N8NbTi7 (Fm-3m) (at 300 K) was studied in DFT (r2SCAN), where its frequency ω at which the normalized cumulative κL reaches 50% equals 122 cm-1 and its frequency ω at which the normalized cumulative κL reaches 90% equals 199 cm-1.